LDA predicts that MoSiC2 (P3m1) (-1.5% [0001] uniaxial strain) has a density of states within about 0.2 eV of the Fermi level of 0.323 states/eV per atom, a mean Fermi velocity of 3.405 10⁵ m/s, an energy relative to the unstrained cell of 3.501 meV/atom and a uniaxial stress, positive in tension of -6.170 GPa.
HSEsol predicts that a 2D form of Sn3V2O8 (+3.6% in-plane biaxial strain) has a calculated band gap of 3.16 eV.